Sc substituting for one Ni atom at a depth of 1.4 Å in Al-terminated NiAl(100); rev-vdW-DF2 (remark: this method missed its lab check on pure metals; the clean slab may be magnetic; metastable, as a structure with a displaced host atom lies lower); energy to replace one nickel atom with scandium, using solid scandium and ferromagnetic solid nickel as reservoirs: 1.29 eV